compound, space group, system, theory, remark, isotropic component of the tin-119 hyperfine tensor [MHz], A_dip(¹¹⁹Sn) (A∥ = A_iso + 2A_dip) [MHz]
rutile SnO2, P42/mnm, "Ga on Sn's site next to Ta on Sn's site, charge +1, spin 1/2, about Cs symmetry, nucleus: Sn with 6 O at 2.03 to 2.21 Å, 2.21 Å from the atom with the most spin", HSE06 hybrid DFT, the isotropic part lacks core polarization, 99.2, 5.94